DFT results

crystal & symmetry & functional & remark & result \\
\hline
Nb$_{4}$TiC$_{3}$ & P6$_{3}$/mmc & MACE-MPA-0 (machine-learned potential) & - & elastic constant C44 65.77 GPa; Poisson's ratio (Hill average) 0.344; longitudinal speed of sound in a polycrystal 7.160 km/s; transverse speed of sound in a polycrystal 3.490 km/s; elastic Debye temperature 493.2 K \\
Ba$_{3}$MgFe$_{2}$O$_{9}$ & P$\bar{3}$m1 & PET-OMat-S (machine-learned potential) & - & elastic constant C44 52.75 GPa; Poisson's ratio (Hill average) 0.257; longitudinal speed of sound in a polycrystal 5.525 km/s; transverse speed of sound in a polycrystal 3.158 km/s; elastic Debye temperature 440.8 K \\
MnCo$_{2}$Al$_{3}$ & I4/mmm & PET-OMat-S (machine-learned potential) & - & elastic constant C44 128.3 GPa; Poisson's ratio (Hill average) 0.261; longitudinal speed of sound in a polycrystal 6.949 km/s; transverse speed of sound in a polycrystal 3.954 km/s; elastic Debye temperature 572.1 K \\
SrRu$_{2}$O$_{6}$ & P$\bar{3}$1m & SOGGA11 & - & elastic constant C44 18.49 GPa; Poisson's ratio (Hill average) 0.327; longitudinal speed of sound in a polycrystal 5.108 km/s; transverse speed of sound in a polycrystal 2.590 km/s; elastic Debye temperature 353.9 K \\
YInF$_{6}$ & R$\bar{3}$ & PET-MAD-S 1.6 (machine-learned potential) & - & elastic constant C44 26.59 GPa; Poisson's ratio (Hill average) 0.024; longitudinal speed of sound in a polycrystal 2.966 km/s; transverse speed of sound in a polycrystal 2.071 km/s; elastic Debye temperature 257.7 K \\
Ni2CoCuIn8 & P422 & PET-OMat-S (machine-learned potential) & - & elastic constant C44 19.30 GPa; Poisson's ratio (Hill average) 0.354; longitudinal speed of sound in a polycrystal 3.252 km/s; transverse speed of sound in a polycrystal 1.545 km/s; elastic Debye temperature 193.0 K \\
Fe$_{2}$CoNi & P4/mmm & MACE-MPA-0 (machine-learned potential) & - & elastic constant C44 126.3 GPa; Poisson's ratio (Hill average) 0.351 \\
ScAuIn & P$\bar{6}$2m & SevenNet-0 (machine-learned potential) & - & elastic constant C44 13.34 GPa; Poisson's ratio (Hill average) 0.432; longitudinal speed of sound in a polycrystal 3.261 km/s; transverse speed of sound in a polycrystal 1.126 km/s; elastic Debye temperature 138.0 K \\
CaAg & Pm-3m & DFT (LDA) & - & elastic constant C44 26.71 GPa; Poisson's ratio (Hill average) 0.311; longitudinal speed of sound in a polycrystal 3.805 km/s; transverse speed of sound in a polycrystal 1.991 km/s; elastic Debye temperature 233.9 K \\
BiTl$_{2}$FeO$_{6}$ & R3 & MACE-MPA-0 (machine-learned potential) & not the ground state & elastic constant C44 31.37 GPa; Poisson's ratio (Hill average) 0.370; longitudinal speed of sound in a polycrystal 4.162 km/s; transverse speed of sound in a polycrystal 1.889 km/s; elastic Debye temperature 261.3 K \\
PtNi$_{3}$ & I4/mmm & PET-OMat-S (machine-learned potential) & - & elastic constant C44 114.5 GPa; Poisson's ratio (Hill average) 0.317; longitudinal speed of sound in a polycrystal 5.032 km/s; transverse speed of sound in a polycrystal 2.604 km/s; elastic Debye temperature 378.0 K \\
TiAg$_{2}$Al & Fm$\bar{3}$m & DFT-PBEsol & - & elastic constant C44 82.09 GPa; Poisson's ratio (Hill average) 0.385 \\
LaZnAl$_{2}$Ga & I4mm & PET-OMAD-S (machine-learned potential) & - & elastic constant C44 42.36 GPa; Poisson's ratio (Hill average) 0.277; longitudinal speed of sound in a polycrystal 4.657 km/s; transverse speed of sound in a polycrystal 2.585 km/s; elastic Debye temperature 319.5 K \\
LiBiO$_{3}$ & R3c & MACE-MPA-0 (machine-learned potential) & - & elastic constant C44 53.47 GPa; Poisson's ratio (Hill average) 0.241; longitudinal speed of sound in a polycrystal 4.513 km/s; transverse speed of sound in a polycrystal 2.636 km/s; elastic Debye temperature 379.1 K \\
Pb$_{2}$HgSSe$_{2}$ & I4mm & PET-OMAD-S (machine-learned potential) & - & elastic constant C44 8.97 GPa; Poisson's ratio (Hill average) 0.348; longitudinal speed of sound in a polycrystal 3.015 km/s; transverse speed of sound in a polycrystal 1.455 km/s; elastic Debye temperature 165.1 K \\
Ga$_{2}$SnI$_{6}$ & R3 & SevenNet-0+D3(BJ) (machine-learned potential) & - & elastic constant C44 4.89 GPa; Poisson's ratio (Hill average) 0.327 \\